We ran r2SCAN with spin-orbit coupling, self-consistent on Ta$_2$FeB$_2$ (P4/mbm) and found that its MAE per unit volume K in r2SCAN with self-consistent spin-orbit coupling is -3.37 MJ/m³ and its magnetocrystalline anisotropy energy (MAE) per magnetic atom from self-consistent r²SCAN calculations is -1.1842 meV.

We ran r2SCAN with spin-orbit coupling, self-consistent on Fe$_2$Ni$_7$ (P-31m) and found that its MAE per unit volume K in r2SCAN with self-consistent spin-orbit coupling is 0.59 MJ/m³ and its magnetocrystalline anisotropy energy (MAE) per magnetic atom from self-consistent r²SCAN calculations is 0.040 meV.

We ran r2SCAN with spin-orbit coupling, self-consistent on Fe$_3$PbGe$_2$ (Cmmm) and found that its MAE per unit volume K in r2SCAN with self-consistent spin-orbit coupling is 6.37 MJ/m³ and its magnetocrystalline anisotropy energy (MAE) per magnetic atom from self-consistent r²SCAN calculations is 1.296 meV.

We ran r2SCAN with spin-orbit coupling, self-consistent on Hf$_3$CoN (Cmcm) and found that its MAE per unit volume K in r2SCAN with self-consistent spin-orbit coupling is 0.277 MJ/m³ and its magnetocrystalline anisotropy energy (MAE) per magnetic atom from self-consistent r²SCAN calculations is 0.133 meV.

When LiFe$_4$Ni$_{15}$ (P4/mmm) is calculated with r2SCAN with spin-orbit coupling, self-consistent, the MAE per unit volume K in r2SCAN with self-consistent spin-orbit coupling is -0.19 MJ/m³ and the magnetocrystalline anisotropy energy (MAE) per magnetic atom from self-consistent r²SCAN calculations is -0.014 meV.

We ran r2SCAN with spin-orbit coupling, self-consistent on Fe$_6$CoSi (P4/mmm) and found that its MAE per unit volume K in r2SCAN with self-consistent spin-orbit coupling is 0.29 MJ/m³ and its magnetocrystalline anisotropy energy (MAE) per magnetic atom from self-consistent r²SCAN calculations is 0.024 meV.

We ran r2SCAN with spin-orbit coupling, self-consistent on Fe$_5$B$_6$ (Cmmm) and found that its MAE per unit volume K in r2SCAN with self-consistent spin-orbit coupling is 0.46 MJ/m³ and its magnetocrystalline anisotropy energy (MAE) per magnetic atom from self-consistent r²SCAN calculations is 0.050 meV.

We ran r2SCAN with spin-orbit coupling, self-consistent on Gd$_4$Te$_7$ (P-4m2) and found that its MAE per unit volume K in r2SCAN with self-consistent spin-orbit coupling is -0.75 MJ/m³ and its magnetocrystalline anisotropy energy (MAE) per magnetic atom from self-consistent r²SCAN calculations is -0.402 meV.

When Fe$_3$Ni$_{12}$Zn (P4/mmm) is calculated with r2SCAN with spin-orbit coupling, self-consistent, the MAE per unit volume K in r2SCAN with self-consistent spin-orbit coupling is -0.26 MJ/m³ and the magnetocrystalline anisotropy energy (MAE) per magnetic atom from self-consistent r²SCAN calculations is -0.019 meV.

When Nb$_4$Fe$_3$ (P6/mmm) is calculated with r2SCAN with spin-orbit coupling, self-consistent, the MAE per unit volume K in r2SCAN with self-consistent spin-orbit coupling is -1.557 MJ/m³ and the magnetocrystalline anisotropy energy (MAE) per magnetic atom from self-consistent r²SCAN calculations is -0.344 meV.

We ran r2SCAN with spin-orbit coupling, self-consistent on MnNi6As (P4/mmm) and found that its MAE per unit volume K in r2SCAN with self-consistent spin-orbit coupling is -0.18 MJ/m³ and its magnetocrystalline anisotropy energy (MAE) per magnetic atom from self-consistent r²SCAN calculations is -0.015 meV.